Calculated properties

Calculations on Sc3Cu2AgSe6 (P-31m) with mBJ yield a CBM effective mass of 0.55 m_e. With r2SCAN+rVV10, we obtain for the point defect Ge_Ga (site 2 of 4) in Ga4AlP3Sb2 (Cm) (on 1 of 12 sublattice sites) a substitutional energy of 1.55 eV.